DFT results

tetragonal ZrO₂ in P42/nmc with V at 12.5% of the cation sites and cation vacancies at 3.12% of the cation sites for charge neutrality (stress-free, one quasi-random Zr27V4O64 cell) was studied in DFT (r2SCAN) (remark: the same calculation in r2SCAN+rVV10 missed its lab check; the tetragonal cell is distorted, and is tetragonal only on average), where its E − E_Pca2_1 equals -28.3 meV per formula unit.
Within r2SCAN+rVV10, tetragonal ZrO₂:Ce (P42/nmc, Ce at 3.12% of cations) (stress-free, one quasi-random Zr31CeO64 cell) (remark: this method missed its lab check) is found to have an E − E_Pca2_1 of 21.2 meV per formula unit.
Within r2SCAN+rVV10, (Gd, Ta)-codoped t-Hf₀.₅Zr₀.₅O₂ (P42/nmc) with dopants on 6.25% and 6.25% of cation sites, respectively (stress-free, one quasi-random Hf14Zr14Gd2Ta2O64 cell) (remark: this method missed its lab check) is found to have an E − E_Pca2_1 of 34.1 meV per formula unit.
tetragonal ZrO₂:Ti (P42/nmc, Ti at 12.5% of cations) (stress-free, one quasi-random Zr28Ti4O64 cell) was studied in DFT-PBEsol (remark: the same calculation in r2SCAN+rVV10 missed its lab check), where its E − E_Pca2_1 equals 10.1 meV per formula unit.
Within DFT (LDA), tetragonal (P42/nmc) Hf0.5Zr0.5O2 with Gd on 6.25% of the cation sites, Ti on 3.12% of the cation sites and compensating vacancies on 1.56% of the O sites (stress-free, one quasi-random Zr15Hf14Gd2TiO63 cell) (remark: the same calculation in r2SCAN+rVV10 missed its lab check) is found to have an E − E_Pca2_1 of -10.1 meV per formula unit.
tetragonal (P42/nmc) HfO2 with Pb on 9.38% of the cation sites and compensating vacancies on 4.69% of the O sites (stress-free, one quasi-random Hf29Pb3O61 cell) was studied in DFT (r2SCAN) (remark: the same calculation in r2SCAN+rVV10 missed its lab check; the tetragonal cell is distorted, and is tetragonal only on average), where its E − E_Pca2_1 equals -8.1 meV per formula unit.
antipolar orthorhombic (Pbca) HfO2 with La on 18.8% of the cation sites and compensating vacancies on 4.69% of the O sites (stress-free, one quasi-random Hf26La6O61 cell) was studied in DFT (r2SCAN) (remark: not checked against measurements; the polar phase is strongly distorted; the antipolar phase is strongly distorted), where its E − E_Pca2_1 equals -26.9 meV per formula unit.
monoclinic (P21/c) HfO2 with Mn on 9.38% of the cation sites and compensating vacancies on 4.69% of the O sites (stress-free, one quasi-random Hf29Mn3O61 cell) was studied in DFT (r2SCAN) (remark: not checked against measurements; the polar phase is strongly distorted), where its E − E_Pca2_1 equals -44.7 meV per formula unit.
tetragonal (P42/nmc) HfO2 with C on 3.12% of the cation sites (stress-free, one quasi-random Hf31CO64 cell) was studied in DFT (r2SCAN) (remark: the same calculation in r2SCAN+rVV10 missed its lab check; the tetragonal cell is distorted, and is tetragonal only on average), where its E − E_Pca2_1 equals 52.3 meV per formula unit.
monoclinic Hf₀.₅Zr₀.₅O₂, space group P21/c, doped with dysprosium (6.25% of cation sites) and containing 1.56% compensating oxygen vacancies (stress-free, one quasi-random Hf15Zr15Dy2O63 cell) was studied in r2SCAN+rVV10 (remark: not checked against measurements), where its E − E_Pca2_1 equals -27.6 meV per formula unit.
Within HSE06 on r2SCAN+rVV10 geometries, tetragonal Hf₀.₅Zr₀.₅O₂:Te (P42/nmc, Te at 3.12% of cations) (stress-free, one quasi-random Zr16Hf15TeO64 cell) (remark: the same calculation in r2SCAN+rVV10 missed its lab check) is found to have an E − E_Pca2_1 of 61.0 meV per formula unit.
P42/nmc-phase ZrO₂ with 6.25% Ge cation substitution and uncompensated vacancies on 1.56% of the O sites (stress-free, one quasi-random Zr30Ge2O63 cell) was studied in r2SCAN+rVV10 (remark: this method missed its lab check), where its E − E_Pca2_1 equals -19.0 meV per formula unit.
Within r2SCAN+rVV10, tetragonal (P42/nmc) HfO₂:Sm with Sm at a cation-site fraction of 12.5% and compensating V_O at an O-site fraction of 3.12% (stress-free, one quasi-random Hf28Sm4O62 cell) (remark: this method missed its lab check; the tetragonal cell is distorted, and is tetragonal only on average; nearer to cubic than to tetragonal) is found to have an E − E_Pca2_1 of -16.5 meV per formula unit.
Within DFT-PBEsol, tetragonal (P42/nmc) ZrO2 with N on 3.12% of the anion sites and compensating vacancies on 1.56% of the O sites (stress-free, Zr32O61N2 cell) (remark: the same calculation in r2SCAN+rVV10 missed its lab check) is found to have an E − E_Pca2_1 of 12.4 meV per formula unit.
Mo-doped antipolar o-HfO₂ (Pbca) with 12.5% Mo and 6.25% compensating vacancies, both as fractions of the cation sites (stress-free, one quasi-random Hf26Mo4O64 cell) was studied in DFT (r2SCAN) (remark: not checked against measurements), where its E − E_Pca2_1 equals 19.5 meV per formula unit.
Within DFT (LDA), monoclinic ZrO₂, space group P21/c, doped with nickel (6.25% of cation sites) and containing 3.12% compensating oxygen vacancies (stress-free, one quasi-random Zr30Ni2O62 cell) (remark: not checked against measurements) is found to have an E − E_Pca2_1 of -44.4 meV per formula unit.